DFT results

the gas-phase reaction ZnCl(NEt2) → ZnCl(NHEt) + C2H4 was studied in transition-state theory on ωB97M(2)//PBE0-D3(BJ) (remark: not checked against measurements), where its log10 of the high-pressure rate constant in s⁻¹ (200 °C) equals -17.4, its log10 of the high-pressure rate constant in s⁻¹ (300 °C) equals -12.0 and its log10 of the high-pressure rate constant in s⁻¹ (400 °C) equals -8.1.
Au [Fm-3m, No. 225] was studied in PBEsol on rescaled r2SCAN geometries (remark: not checked against measurements), where its bulk ballistic conductance per area at 300 K (along [011]) equals 0.918 ×10¹⁵ S/m².
Within r2SCAN, the complex formed by a vacancy on the O sublattice and a Nb atom occupying a Hf lattice site in monoclinic HfO2 (O site in a shell of 4 Hf, mean radius 2.20 Å, charge states 0 and -1 with net moments of 1 μB and 2 μB respectively) (remark: the host also self-traps holes; such energies were too low in their lab check) is found to have a vertical emission energy if radiative (hole capture at charge -1) of 3.08 eV and a vertical photoionization energy (hole release from charge 0) of 4.58 eV.
Within optB88-vdW//rev-vdW-DF2, the reaction C2H4* → 2 CH2* on Al-terminated θ-CuAl2(001) (remark: the same calculation in rev-vdW-DF2 missed its lab check; the surface itself rearranges) is found to have an activation barrier from the adsorbed reactant of 1.67 eV and an energy of the transition state relative to the gas-phase reactant of 0.43 eV.
Within r2SCAN + Kubo-Greenwood on PBEsol geometries, antisite mixing between the sublattices of Al3V [I4/mmm, No. 139] (Al3Ti-type structure, Bragg-Williams order parameter 0.00, 1 for perfect order and 0 for a random alloy, static atoms, direction-averaged) (remark: not checked against measurements; run without spin, though such a defect may be magnetic; a cell changed shape, which a film might not allow) is found to have a residual resistivity of 141 μΩ cm.
Er on C's site in 4H-SiC [P63mc] (4H polytype, quasi-cubic (k) C site, charge +3, Er relaxed off the site, like an interstitial beside a vacancy, no free-carrier scattering, 1e20 defects/cm³, averaged over directions) was studied in PBEsol (partly with r2SCAN force constants) + T-matrix and Boltzmann transport (remark: the same calculation in r2SCAN missed its lab check on dopants that give free carriers; the defect's scattering is probably a little low; from a small supercell, whose images affect the defect strongly; sensitive to a small gap between the defect's levels), where its lattice thermal conductivity at 200 K equals 115 W/(m K), its lattice thermal conductivity at 400 K equals 69.9 W/(m K) and its lattice thermal conductivity at 600 K equals 54.6 W/(m K).
A free-standing 1.99 nm diameter [110] nanowire of Cu [Fm-3m] (69 atoms per repeat) was studied in RPBE on rescaled r2SCAN geometries (remark: not checked against measurements), where its excess energy over the bulk crystal (0 K) equals 0.185 eV/atom and its excess energy per nominal surface area (0 K) equals 1.22 J/m².
Within PBE0-D3(BJ), gaseous WOCl3 is found to have a W-Cl distance (centre to ligand) of 2.253 Å, a W-O distance (centre to ligand) of 1.671 Å, an intrinsic atomic orbital charge on the central W of 1.40 e and a Bader charge on the central W of 2.34 e.
SiH2OCH(CH3)2 adsorbed on Si-terminated C54-TiSi2(111) was studied in rev-vdW-DF2, where its Si-H bond length within the adsorbate equals 1.51 Å.
Ti at the (10-12)[1-210] symmetric tilt grain boundary in hcp Ru (substituting for Ru, 2.92 solute atoms per nm²) was studied in r2SCAN, where its shortest Ti-Ru distance equals 2.57 Å, its Bader charge of the Ti solute equals 1.47 e and its expansion normal to the boundary, relative to the clean one equals 0.04 Å.
A Zn atom (bonded to 4 O; 2.47 Å from the defect) at an O vacancy holding two H (charge +2; as one H on metal and a hydroxyl; the missing O was bonded to 1 In, 1 Ga and 2 Zn; nearest metals Ga at 1.8 Å, Zn at 2.1 Å, In at 2.3 Å, Zn at 2.5 Å and Zn at 3.3 Å) in amorphous InGaZnO4 quenched at 270 K/ps was studied in LAK on r2SCAN geometries (remark: such values missed their lab check; a learned potential made the glass), where its quadrupole coupling C_Q of ⁶⁷Zn equals -19.8 MHz.
atomic F adsorbed on Mo/Si-terminated tetragonal MoSi2(110) was studied in RPBE//rev-vdW-DF2 (remark: the same calculation in rev-vdW-DF2 missed its lab check on binding energies), where its harmonic free energy of adsorption at 10 Pa (200 °C) equals -3.48 eV, its harmonic free energy of adsorption at 10 Pa (300 °C) equals -3.28 eV and its harmonic free energy of adsorption at 10 Pa (400 °C) equals -3.07 eV.
Within r2SCAN-D4/SMD//B3LYP-D4, the aqueous cleavage of the Si-O bond of Si(CH3)(OH)2-OSiH3 (a cluster model of a low-k organosilicate) by water (helped by H3PO4) (3 further explicit waters, etchant at 1 mol/L, an alternative to the lowest path found, direct path with no adduct) (remark: this method missed its lab check) is found to have a Gibbs energy barrier at 25 °C (largest rise from the reactants or any minimum reached first) of 96.7 kJ/mol.
Within HSE06 on r2SCAN geometries, a Zn atom (bonded to 5 O; 2.66 Å from the defect) at an O vacancy holding two H (charge +2; as one H on metal and a hydroxyl; the missing O was bonded to 3 In and 1 Zn; nearest metals In at 1.9 Å, In at 2.3 Å, Zn at 2.6 Å, In at 2.8 Å and In at 3.4 Å) in a-InGaZnO (In:Ga:Zn = 10:1:1) (remark: such values missed their lab check; a learned potential made the glass) is found to have a quadrupole coupling C_Q of ⁶⁷Zn of -18.6 MHz.
Within ωB97X-D3(BJ), the addition channel of the gas-phase MoOF4 + HI reaction leading to Mo(OH)F4I is found to have an activation entropy at 298 K and 1 bar (from separated reactants, singlet path) of -138.5 J/(mol K) and a zero-point contribution to the activation enthalpy (from separated reactants, singlet path) of -1.2 kJ/mol.
Within ωB97M-V//ωB97X-D3(BJ), gaseous Zr(NMe2)2 (name: bis(dimethylamido)zirconium) (remark: not checked against measurements; a ground state's spin is unsure; spin-contaminated; not a one-electron transition, so may not be a spectrum's first strong band) is found to have a vertical ionization energy of 5.64 eV.
The reaction [C2H3O2]* + Mo(NtBu)2(NMe2)2 → NMe2* + [C2H3O2]Mo(NtBu)2(NMe2)* (Mo(NtBu)2(NMe2)2 = bis(tert-butylimido)bis(dimethylamido)molybdenum) at a full inhibitor layer of acetic acid (bound by AcOH → C2H3O2* + ½ H2; 5.6 per nm²) on bare TiN(100) slab (surface cell area 1.78 nm², p = 10 Pa) was studied in transition-state theory on rev-vdW-DF2//r2SCAN+rVV10 (remark: not checked against measurements; from a constrained structure, not a true saddle; with estimated vibrations), where its log10 of the reaction probability per collision (250 °C) equals -47.5.
the reactant complex of the gas-phase abstraction WOF4 + CH3 → WOF3 + CH3F (doublet) was studied in ωB97X-D3(BJ), where its W-F distance (bond that the reaction breaks) equals 1.86 Å, its W-F Mayer bond order (bond that the reaction breaks) equals 1.01, its C-F distance (bond that the reaction forms) equals 2.99 Å and its C-F Mayer bond order (bond that the reaction forms) equals 0.00.
Within RPBE-D3(0) on r2SCAN+rVV10 geometries, one Ne atom on free-standing monolayer 1H-WSe2 with two Se vacancies, one in each face and as close as they can be (remark: r2SCAN+rVV10 missed its lab check on the few such cases measured; bonds of the sheet break open; new bonds form within the sheet; partly strain, at r2SCAN+rVV10's lattice constant) is found to have an energy relative to the free gas (at the transition state for passing through) of 5.35 eV and a barrier to pass through the sheet from its physisorption well of 5.42 eV.
The reaction N-H* + Ru(tmm)(CO)3 → N-Ru(CO)3(tmm·H)* (Ru(tmm)(CO)3 = tricarbonyl(trimethylenemethane)ruthenium) at a full inhibitor layer of CF3COOH (bound by CF3COOH + NH2* → C2O2F3* + NH3; 3.4 per nm²), less one molecule per cell, on amorphous Si3N4 with 4.3 NH2 and 4.3 NH per 100 Å² of surface (1.16 nm² periodic slab model) was studied in ωB97M-V//r2SCAN+rVV10 (remark: not checked against measurements; its edge-sharing tetrahedra may be unusually reactive; one patch of a glass that a learned potential made; the slab has a lower form), where its reaction energy (from the separated reactants to the adsorbed products) equals -0.15 eV.
An ordered monolayer of the phosphonic acid C12H27O3P (R-PO(OH)2 → RPO3* + H2, R = dodecyl) on pristine (110) facet of W (surface density 3.54 molecules per nm², 1 in each cell) was studied in r2SCAN+rVV10 on rev-vdW-DF2 geometries (remark: not checked against measurements), where its reaction energy per molecule (from the uncoated surface and the gas, negative if favourable) equals -4.43 eV and its work function of the uncoated surface equals 5.02 eV.
Within r2SCAN-D4//rev-vdW-DF2, solid Ga(iPr-guan)3 (molecular crystal, space group P-1, 2 formula units per primitive cell, hypothetical packing copied from the In analogue) (remark: the same calculation in rev-vdW-DF2 missed its lab check on differences between like compounds) is found to have a static sublimation energy (no vibrations) of 132.2 kJ/mol, a sublimation enthalpy at 298 K (estimated as the static energy minus 2RT) of 127.2 kJ/mol and a D4 dispersion part of the static sublimation energy of 98.6 kJ/mol.
Within HSE06-D3(BJ)//r2SCAN+rVV10 with a ωB97M-V cluster correction, the reaction Cl* + H* → HCl(g) (recombinative desorption) at neighbouring atoms of two dimers in one row (Si-Cl and Si-H) on otherwise H-covered Si(001)-2×1 under −3.0% in-plane strain (2.22 nm² simulation cell) (remark: r2SCAN+rVV10 missed its lab check on barriers; a state with two lone dangling bonds may have a lower, spin-polarized form; the saddle may be that of another motion) is found to have an activation barrier of 3.11 eV and a reverse barrier (from the adsorbed products) of 0.01 eV.
the acetylacetonate species Zn(C2H5)(acac) adsorbed on the (111) face of rhodium (acac: acetylacetonate) was studied in optB88-vdW//rev-vdW-DF2 (remark: the same calculation in rev-vdW-DF2 missed its lab check), where its adsorption energy (negative if bound) equals -2.37 eV and its formation energy (against Zn(s), CH4(g), H2O(g) and H2(g)) equals 4.41 eV.
Within r2SCAN with HSE06 band edges, the Mo interstitial in B4C [Cm, No. 8] (atoms exchanged with reservoirs of the pure elements) (remark: a lower state may be missing; not checked against measurements) is found to have a formation energy with Fermi level in mid gap of 7.05 eV and a most stable charge with Fermi level in mid gap of 0.00 e.
the gas-phase dissociation AlCl → Al + Cl was studied in ωB97M-V//ωB97X-D3(BJ) (remark: not checked against measurements), where its bond dissociation energy at 0 K equals 5.30 eV.
Within one-shot HSE06 on r2SCAN+rVV10 orbitals and geometries, a free-standing (211) film of 5 cation layers cut from antipolar orthorhombic (Pbca) ZrO2 (indexed on a 10.1 × 5.3 × 5.1 Å cell, with 4 H2O taken up on each face per 91 Å² cell) (remark: not checked against measurements; sensitive to the arrangement of H; the k-mesh can miss a band edge) is found to have an ionisation energy (mean of both faces) of 7.17 eV, an electron affinity (mean of both faces) of 1.54 eV and a calculated band gap (counting any surface states) of 5.64 eV.
Within r2SCAN, an In atom (bonded to 6 O; 3.88 Å from the defect) at an O vacancy holding one H (charge -1; as H on metal; the missing O was bonded to 3 In and 1 Zn; nearest metals Zn at 1.9 Å, In at 2.2 Å, In at 2.6 Å, In at 3.1 Å and Zn at 3.7 Å) in amorphous In-Ga-Zn oxide (In:Ga:Zn = 1:1:2) (remark: such values missed their lab check, which had only other elements; a learned potential made the glass; metals trap two of the electrons, and in HSE06 such forms are almost never as stable as charge +1; includes a lasting rearrangement of the glass) is found to have a quadrupole coupling C_Q of ¹¹⁵In of -279 MHz and a field-gradient asymmetry η of 0.47.
Within r2SCAN, N on O's site in amorphous In-Ga oxide (In:Ga = 2:1) (charge 0, with N bonded to Ga at 1.89 Å, In at 2.17 Å, In at 2.29 Å) (remark: a learned potential made the glass) is found to have a Bader charge of that N of -1.10 e.
an isolated system of one neutral carbon atom and one neutral scandium atom (lowest-lying state found, central collision (b = 0), energy in the centre-of-mass frame) was studied in scalar-relativistic PBE0 (remark: not checked against measurements), where its distance of closest approach (at 1000 eV) equals 0.3237 Å and its distance of closest approach (at 3000 eV) equals 0.1955 Å.
Within ωB97M-V/SMD//B3LYP-D4, the transition state in the aqueous cleavage of the In-O bond of In(OH)2(H2O)-OZn(OH)(H2O)2 (a cluster model of an oxide of In, Ga, Zn or Sn, such as IGZO or ITO) by OH⁻ (3 further explicit waters, etchant at 1 mol/L, hydrolysis; at this point: In-O breaks) is found to have a In-O Wiberg bond order (bond to the leaving group) of 0.10, an intrinsic atomic orbital charge on the central In of 1.56 e and an intrinsic atomic orbital charge on the leaving O of -1.11 e.
Within RPBE//rev-vdW-DF2, the reaction Ta((CH3)3CN)(NH2)* → Ta((CH3)3CNH)(NH)* on N-terminated ε-TaN(10-11) (remark: this method puts whole depositions too far uphill) is found to have a reaction energy (each species adsorbed separately) of 0.16 eV.